Calculated properties

Within r²SCAN with HSE06 band edges, a substitutional rhodium impurity at the lead site in Pb₂ZrTiO₆ (space group R3m, No. 160) (substitutional 3a site bonded to 9 O, mean bond length at the site 2.77 Å, chemical-potential limit that minimises the formation energy, μ_Rh − μ_Rh(elemental) = 0 eV, μ_Pb − μ_Pb(elemental) = -0.93 eV) (remark: not checked against measurements) is found to have a formation energy E_f of the defect with charge +4 for a Fermi level at the top of the valence band of -1.35 eV, a formation energy E_f of the defect with charge +3 for a Fermi level at the top of the valence band of -0.68 eV, a formation energy E_f of the defect with charge +2 for a Fermi level at the top of the valence band of -0.41 eV, a formation energy E_f of the defect with charge +1 for a Fermi level at the top of the valence band of 0.30 eV, a formation energy E_f of the defect with charge 0 for a Fermi level at the top of the valence band of 1.80 eV and a formation energy E_f of the defect with charge -1 for a Fermi level at the top of the valence band of 3.53 eV.
A substitutional rhenium impurity at the yttrium site in trigonal YOF (dopant-favourable growth limit, (Δμ_Re, Δμ_Y) = (0, -6.21) eV with respect to the elements) was studied in r²SCAN with HSE06 band edges (remark: not checked against measurements), where its formation energy E_f of the defect with charge +3 for a Fermi level at the top of the valence band equals -5.77 eV, its formation energy E_f of the defect with charge +2 for a Fermi level at the top of the valence band equals -4.01 eV, its formation energy E_f of the defect with charge +1 for a Fermi level at the top of the valence band equals -0.33 eV, its formation energy E_f of the defect with charge 0 for a Fermi level at the top of the valence band equals 3.72 eV, its formation energy E_f of the defect with charge -1 for a Fermi level at the top of the valence band equals 7.69 eV and its formation energy E_f of the defect with charge -2 for a Fermi level at the top of the valence band equals 13.12 eV.